1. the reaction OH* → H* + O* on Al-terminated Al3Ti(110): RPBE//rev-vdW-DF2 intrinsic activation energy of the surface step, from the adsorbed reactant 0.75 eV
2. loss of one O atom from adsorbed HCO to the Ru(10-11) surface, leaving CH* and O*: rev-vdW-DF2 (remark: this method missed its lab check) intrinsic activation energy of the surface step, from the adsorbed reactant 0.57 eV